r2SCAN+rVV10 predicts that MnPtSe₄ (C2/m) (at 600 kelvin) has a κ_ph of 6.5 W m⁻¹ K⁻¹, an isotopically pure lattice thermal conductivity of 6.6 W m⁻¹ K⁻¹, a lattice thermal conductivity of a polycrystal with 100 nm grains of 4.8 W m⁻¹ K⁻¹, a lattice heat diffusivity of 3.4 mm²/s, a volumetric heat capacity at constant volume of 1.92 MJ/(m³ K) and a mode-heat-capacity-weighted average anharmonic linewidth as a percentage of frequency of 1.4.
HSE06 + SOC predicts that electrons in the conduction band of Ga₂AlAsTe₃ (Cm) has a maximum PF/τ at 300 K of 9.7 ×10¹⁰ W/(m K² s), a maximum PF/τ at 600 K of 30 ×10¹⁰ W/(m K² s) and a maximum PF/τ at 900 K of 55 ×10¹⁰ W/(m K² s).
DFT (r2SCAN) predicts that MgZn₄O₅ (P3m1) (at 600 kelvin) has a lattice contribution to the thermal conductivity along a within one grain of size 100 nm of 11 W m⁻¹ K⁻¹, a κ_L along b in a single 100 nm grain of 11 W m⁻¹ K⁻¹ and a phonon thermal conductivity in the c direction inside one 100 nm grain of 5.1 W m⁻¹ K⁻¹.
HSE06 + SOC predicts that electrons in the conduction band of Ag₅VS₄F₂ (Amm2) has a thermopower at 300 K for a doping level of 1e+18 cm⁻³ of -531 μV/K, a thermopower at 300 K for a doping level of 1e+19 cm⁻³ of -337 μV/K, a thermopower at 300 K for a doping level of 1e+20 cm⁻³ of -165 μV/K and a thermopower at 300 K for a doping level of 1e+21 cm⁻³ of -41 μV/K.
r2SCAN+rVV10 predicts that Ba₆P₃O (Cmc2₁) has a minimum Ba–O interatomic distance of 2.46 Å and a minimum Ba–P interatomic distance of 3.19 Å.
DFT (r2SCAN) predicts that CaIn₂P₂ (P6₃/mmc) (remark: without LO-TO splitting) has an ω_max(Γ) of 303 cm-1.
r2SCAN and r2SCAN+rVV10 gives Bi₂SnSe₄ (R-3m) an ω_LO,max of 175 cm-1.
HSE06 + SOC predicts that electrons in the conduction band of AgBi₂S₃Cl (P2₁/m) has a thermopower at 300 K for a doping level of 1e+18 cm⁻³ of -402 μV/K, a thermopower at 300 K for a doping level of 1e+19 cm⁻³ of -214 μV/K, a thermopower at 300 K for a doping level of 1e+20 cm⁻³ of -93 μV/K and a thermopower at 300 K for a doping level of 1e+21 cm⁻³ of -24 μV/K.
DFT (r2SCAN) gives MoO₃ (molybdenum(VI) oxide) (P6₃/m) an ω_LO,max of 1053 cm-1.
DFT (r2SCAN) gives LiRuF6 (R-3) (at 300 K) a κ_ph of 1.7 W m⁻¹ K⁻¹, an isotopically pure lattice thermal conductivity of 1.7 W m⁻¹ K⁻¹, a lattice thermal conductivity of a polycrystal with 100 nm grains of 1.5 W m⁻¹ K⁻¹, a lattice heat diffusivity of 0.64 mm²/s, a volumetric heat capacity at constant volume of 2.70 MJ/(m³ K) and a mode-heat-capacity-weighted average anharmonic linewidth as a percentage of frequency of 7.3.
r2SCAN+U gives La₂ScTiO₆ (P2₁/c) an average on-site force constant of La of 173 N/m, an average on-site force constant of Sc of 270 N/m, an average on-site force constant of Ti of 287 N/m and an average on-site force constant of O of 150 N/m.
DFT (r2SCAN) gives Pt₂SeS (P-4m2) (at 600 kelvin) a median heat-carrier MFP of 100 nm, a median velocity of the phonons responsible for heat conduction of 2.4 km/s and a median phonon scattering time for heat-carrying modes of 37 ps.